First-principles data

r²SCAN+D4 run on WO5Se [P2_1/m] finished: modulus of rigidity (G) = 27 GPa, Young's modulus = 70 GPa
HSE06 run on Be2CaSb2 [C2/m] finished: volume = 22.0 Å³/atom
r2SCAN run on 2H-copper scandium oxide [P6_3/mmc] finished: mean linear thermal expansion coefficient at 300 K within the full quasi-harmonic approximation (r2SCAN) = 3.9 ppm/°C, r²SCAN fraction of the positive part of CTE(300 K) compensated by modes with γi < 0 = 32 %, lattice heat conductivity over linear thermal expansivity (λ_lat/α) at 300 K with the r2SCAN functional = 6.07 MW/m
an optimally tuned hybrid (PBE-based) run on ordered In0.5Al0.5F2 [Pnma] finished: tuned short-range exact-exchange mixing parameter = 49.5 %, WF spread Ω for the orbital used to tune the hybrid = 4.58 Å²
HSE06 run on VCu2KO4 [Pmn2_1] finished: magnetic moment per atom = 0.00 μB per atom
r2SCAN run on PmCu2BS4 [I-42m], (001) surface finished: specific surface energy = 0.63 J/m2
Meep, on r²SCAN+U with the gap of HSE06 run on PdCu2O4 [Imma] finished: extinction ratio of the wire grid at 248 nm = 33.5 dB, pass-axis transmittance of the wire grid at 248 nm = 44 %
Boltzmann equation in PET-MAD, on a structure that the potential relaxed and DFT didn't run on CoIrAs6 [C2/m], temperature: 300, grain: 50 finished: coherence (tunnelling) conductivity normalised to total κL at 300 K (BTE, MLIP force constants) = 0.51 %, fractional four-phonon scattering rate Γ4/Γ_tot of heat-carrying phonons at 300 K from the Boltzmann transport equation (BTE) using an ML interatomic potential = 2.5 %, phonon mean free path at 50% cumulative lattice thermal conductivity at 300 K (BTE, machine-learning potential) = 160.0 nm, a-axis lattice thermal conductivity at 300 K (BTE, machine-learned potential) = 16.37 W/(m·K), MLIP-based phonon thermal conductivity in the b direction at 300 K from Boltzmann transport theory = 16.41 W/(m·K), lattice contribution to the c-axis thermal conductivity at 300 K from Boltzmann transport theory with a machine learning potential (MLP) = 16.23 W/(m·K)
r2SCAN run on Mg3TeO6 [R-3] finished: modulus of rigidity (G) = 77 GPa, Young's modulus = 194 GPa
r2SCAN run on tantalum triselenide (TaSe3) [Pnma] finished: total solar absorptance of a smooth, flat surface = 57 %, luminous transmittance in daylight (10 nm film) = 58 %, plasmonic quality factor −ε1/ε2 at 633 nm = 0.00, reflectivity at 633 nm = 40 %, reflectance difference between polarizations at 633 nm = 39 points
r²SCAN+U run on Ta2SnCoO8 [Immm] finished: formation energy from the elements = -2.57 eV atom⁻¹
r2SCAN run on TcMo2V [Fm-3m] finished: modulus of rigidity (G) = 120 GPa, Young's modulus = 312 GPa
r2SCAN run on ordered PtSe0.25S0.75 [I-42m], (102)-oriented surface finished: specific surface energy = 1.04 J/m2
r2SCAN run on MgSc2B2O2 [R-3m] finished: D_calc = 3.90 g/cm³, cohesive energy = 6.12 eV atom⁻¹, density of states at the Fermi level = 0.341 per eV per atom
HSE06+D3 run on Al2CdTe4 [R-3m] finished: magnetic moment per atom = 0.00 μB per atom
strained cells' stresses (r²SCAN+rVV10) run on BaSn5S6 [Pmn21], temperature: 600, bands: hse06, carriers: holes, doping: 19 finished: longitudinal elastic constant supplied to AMSET = 59 GPa
r2SCAN run on Co2CaO4 [Pnma] finished: magnetic moment per atom = 0.00 μB per atom
Boltzmann equation in r²SCAN+rVV10 run on BeMgS2 [I-42d], temperature: 300, grain: 20 finished: directionally averaged lattice thermal conductivity κL at 300 K from the r2SCAN phonon BTE = 24.07 W/(m·K), κ_lat along the lowest-conductivity axis (T = 300 K, BTE, r²SCAN) = 21.24 W/(m·K), ratio of maximum to minimum directional lattice thermal conductivity at 300 K from the Boltzmann transport equation with the r2SCAN functional = 1.20, average relative linewidth ⟨Γ/ω⟩ at 300 K from the r2SCAN phonon Boltzmann equation = 0.58 %, proportion of κL due to wave-like phonon tunnelling at 300 K (Boltzmann equation, r2SCAN) = 1.02 %, orientationally averaged lattice contribution to the thermal conductivity for a crystallite size of 20 nm at 300 K (vdW-corrected r2SCAN) = 6.3 W/(m·K)
HSE06 run on Sr4Ag2HgCd3V6O24 [C2/c] finished: calculated direct gap Eg^dir = 3.69 eV
r2SCAN run on MnCuTe2 [I-42d] finished: D_calc = 5.59 g/cm³, energy relative to the most stable decomposition products = 53 meV atom⁻¹, cohesive energy = 3.21 eV atom⁻¹, density of states at the Fermi level = 0.41 per eV per atom
r2SCAN run on delta-aluminium oxyhydroxide [Pmn2_1] finished: D_calc = 3.53 g/cm³, energy relative to the most stable decomposition products = 26 meV atom⁻¹, cohesive energy = 5.37 eV atom⁻¹; vs experiment: density = 3.533 g/cm³ (δ)
r²SCAN+U run on Mn2HgSr2Ba2O9 [P321], (01-11)-oriented surface (remark: may be polar) finished: specific surface energy = 0.99 J/m2
derived from AMSET without the carriers' screening of phonons (r²SCAN's bands fitted to HSE06's, with spin-orbit coupling), and from the phonons' Boltzmann equation (r²SCAN+rVV10) run on CsInSb4 [Pnma], temperature: 300 finished: dimensionless figure of merit at 600 K, optimised over electron concentration, with the phonon thermal conductivity scaled from 300 K = 0.86
PBEsol, with HSE06's band energies run on AgTmTe2 [P3m1], carriers: holes finished: μh (best axis, full matrix elements) = 82 cm2/V·s, basal-plane hole mobility (tetragonal, trigonal or hexagonal crystal) = 82 cm2/V·s, μp ∥ c (uniaxial crystal) = 63 cm2/V·s, hole weighted mobility μw (mobility × DOS mass^(3/2)) = 55 cm2/V·s, hole momentum relaxation time = 20 fs, magnitude of the Seebeck coefficient at a hole concentration of 10¹⁸ cm⁻³ in that model = 450 μV/K
r2SCAN run on Ga3ScS6 [P-31c] finished: magnetic moment per atom = 0.00 μB per atom
G₀W₀@r²SCAN run on Sc2Pt2BiSb [F-43m], start: r²SCAN finished: lowest direct r2SCAN+G0W0 bandgap = 0.19 eV, difference between the direct and fundamental band gaps (G0W0 from r2SCAN) = 0.00 eV
HSE06 run on BF12SOClC2 [P1] finished: calculated direct gap Eg^dir = 6.06 eV
r²SCAN+rVV10 run on K4GeTe4 [P-43n] finished: magnetic moment per atom = 0.00 μB per atom
r²SCAN+rVV10 run on Bi2Ba4O [I4/mmm] finished: calculated direct gap Eg^dir = 0.85 eV
r2SCAN run on AgPSe [Cmc2_1] finished: magnetic moment per atom = 0.00 μB per atom
r2SCAN run on Lu4C3 [I-43d], (100)-oriented surface finished: work function = 3.11 eV
HSE06, on the structure from r²SCAN+U run on WV2O6 [P4_2/mnm] finished: high-frequency dielectric constant ε∞ = 6.14